First-principles data

With LDA, we obtain for Al4Sb3As (R-3m, No. 166) (at 6 gigapascals) (remark: without LO-TO splitting) a highest Γ-point phonon frequency of 313 1/cm.
With r2SCAN+D3(BJ), we obtain for Hg2AsI2 (P-1, No. 2) (at the lattice parameters of Hg2SbI2) a lowest zone-center optical phonon frequency (negative if imaginary) of 23.49 1/cm.